Simulation summary

HgLuRbSe₃ (space group Cmcm, #63) was studied in r2SCAN+rVV10, where its minimum optical phonon frequency at q = 0 equals 33 cm^-1 and its highest phonon frequency at Γ with the non-analytical term correction equals 212 cm^-1.
KGeBr3 (space group R3c) was studied in r2SCAN+rVV10, where its minimum optical phonon frequency at q = 0 equals 34 cm^-1, its highest phonon frequency at Γ with the non-analytical term correction equals 214 cm^-1 and its mean polar phonon frequency equals 69 cm^-1.
As₂O₆S (space group P2₁2₁2, #18) was studied in r2SCAN+D4, where its minimum optical phonon frequency at q = 0 equals 47 cm^-1, its highest phonon frequency at Γ with the non-analytical term correction equals 1310 cm^-1 and its lowest principal static relative permittivity equals 4.42.
AgAs₃K₂Se₆ (space group P2₁/c, #14) was studied in r2SCAN+rVV10, where its minimum optical phonon frequency at q = 0 equals 23 cm^-1 and its highest phonon frequency at Γ with the non-analytical term correction equals 282 cm^-1.